Computed values

B$_{3}$N$_{2}$P (I$\bar{4}$m2, No. 119) by PBE → formation energy -0.49 eV/atom
TiSiC (I-4m2) by PBEsol → formation energy -0.05 eV/atom